Computed values

ordered CdTe0.2S0.8 (No. 119) | GW (G0W0 from HSE06) | theoretical energy gap 1.89 eV; vs observed: CdTe0.2S0.8 (alloy, wurtzite, P63mc): optical gap = 2.0 eV (film, direct allowed transition, optical transmission)